Computed values

formula & symmetry & system & functional & remark & result \\
\hline
H$_3$OBr & R3m, rhombohedral & - & SevenNet-0+D3(BJ) (machine-learned potential) & without LO-TO splitting & top optical phonon 2858 cm⁻¹ \\
MgGa$_2$Se$_4$ & P-42m, tetragonal & - & SOGGA & without LO-TO splitting & top optical phonon 303 cm⁻¹ \\
BaIn2O4 & I41/amd & on the lattice of BaAu2O4 & DFT-r2SCAN & - & mean distance to the nearest neighbour 2.219 Å; mean distance from the In site to its 4 nearest neighbours 2.184 Å \\
Ti4NbCo & P4/mmm & +2.25% shear strain between [001] and [100] & DFT-r2SCAN & - & lowest optical phonon at the zone centre (negative if imaginary) 91.31 cm⁻¹ \\
TiMoPt$_2$Al$_4$ & Pmmm, orthorhombic & - & vdW-DF2 & - & density of states within about 0.2 eV of the Fermi level 0.764 states/eV per atom \\
TaNbMo$_3$ & I4mm, tetragonal & - & DFT-HSE06 & - & volume 16.3 Å³ per atom \\
YSc$_3$S$_6$ & Cm, monoclinic & - & r2SCAN+D3(BJ) & - & mean distance from Sc to its 6 nearest neighbours 2.618 Å; mean distance from Y to its 6 nearest neighbours 2.716 Å \\
MnP-type PtGe & - & -1.5% biaxial strain in the (001) plane & DFT-r2SCAN & without LO-TO splitting & top optical phonon 257 cm⁻¹ \\
Au$_2$ZrP$_2$ & P-3m1, trigonal & - & DFT-HSE06 & - & energy of formation -0.45 eV per atom \\
GaAl2BSb4 & R3m & - & HSE12 & doubtful & calculated band gap 0.28 eV \\
WCu$_4$Al$_3$ & I4/mmm, tetragonal & - & WC & - & density of states within about 0.2 eV of the Fermi level 0.314 states/eV per atom \\
Hf$_6$PtAl$_2$ & P-62m, hexagonal & at 6 GPa & OFR2 & - & density of states within about 0.2 eV of the Fermi level 0.787 states/eV per atom \\
LiHfPtTl & F-43m, cubic & - & WC & - & energy of formation -0.56 eV per atom \\
B$_2$NP & I-42d, tetragonal & - & M08-SO & - & calculated smallest direct gap 5.843 eV \\
RbNiH & Cmcm, orthorhombic & - & r2SCAN+rVV10 & doubtful: the cells may be in different spin or electronic states, so their differences needn't come from the stated change & density of states within about 0.2 eV of the Fermi level 0.224 states/eV per atom \\
SrAgO$_2$ & P4/mmm, tetragonal & - & OFR2 & - & density of states within about 0.2 eV of the Fermi level 0.152 states/eV per atom; mean Fermi velocity 8.440 10⁵ m/s \\